When the gas-phase dissociative ionization e⁻ + GaMe(SMe) → Ga(SMe)⁺ + CH3 + 2 e⁻ is calculated with B2GP-PLYP-D3(BJ)//ωB97X-D3(BJ) (remark: not checked against measurements), the thermochemical reaction threshold ΔE(0 K) is 9.39 eV.

When the gas-phase dissociative electron attachment e⁻ + GaHCl → GaH + Cl⁻ is calculated with r2SCAN-D4//ωB97X-D3(BJ) (remark: not checked against measurements), the thermochemical reaction threshold ΔE(0 K) is -0.39 eV.

When the gas-phase dissociative ionization e⁻ + InMe3(C2H4) → InMe3⁺ + C2H4 + 2 e⁻ is calculated with CCSD(T)//ωB97X-D3(BJ) (remark: not checked against measurements), the thermochemical reaction threshold ΔE(0 K) is 8.36 eV.

We ran PBE0-D3(BJ)//ωB97X-D3(BJ) on the gas-phase dissociative electron attachment e⁻ + CFCl2Br → CFCl2 + Br⁻ (remark: not checked against measurements) and found that its thermochemical reaction threshold ΔE(0 K) is -0.84 eV.